With LDA, we obtain for Hf5IrNi2 (Fmmm) a D(E) averaged from about 0.4 eV below to about 0.4 eV above E_F of 1.007 states/eV per atom.
With rVV10, we obtain for monoclinic WTiSn2S8 (C2/m, monoclinic) a D(E) averaged from about 0.4 eV below to about 0.4 eV above E_F of 0.423 states/eV per atom.
Calculations on the (010) surface of SrMg3SnN4 (Cm) (5.2 Å film) with optPBE-vdW (remark: doubtful) yield a vacuum work function of 4.05 eV.
With mBEEF, we obtain for a neutral radium vacancy (V_Ra) in hexagonal RaThN2 (P6_3/mmc, hexagonal) (32-atom cell) a calculated max. energy gap near E_F of 1.009 eV and a calculated E_LUMO − E_HOMO of 0.000 eV.
Calculations on H substituting for O (next to 2 As and 1 Ru) in RuAsO4 (I41md) (1 in 16) with MACE-MPA-0 (machine-learned potential) yield a substitutional energy of 1.99 eV.
Calculations on silicon-site vanadium in A15 Mo3Si (1 in 8) with r2SCAN yield a D(E) averaged from about 0.4 eV below to about 0.4 eV above E_F of 0.546 states/eV per atom.
With PBEsol, we obtain for a neutral aluminum vacancy (V_Al) (next to 3 P and 1 Sb) in trigonal Al6P2AsSb3 (P3m1, trigonal) (48-atom cell) (remark: doubtful) an average outward movement of the atoms coordinating the defect site of -0.324 Å and a displacement d_max of the most displaced host atom of 1.277 Å.
Calculations on calcium-site titanium (Ti_Ca) in tetragonal Ca2MgAg4Al3 (P-4m2, tetragonal) (12.5% Ti) with PBEsol+DMFT yield a largest long-lived d-shell local moment in the paramagnetic state of 0.418 μB and a largest unscreened (instantaneous) d-shell local moment of 1.737 μB.